First-principles data

| Compound | Space group | Method | Mean atomic volume [Å³/atom] |
|---|---|---|---|
| Mg4Mn4Sn3Ge | #107 | r2SCAN | 20 |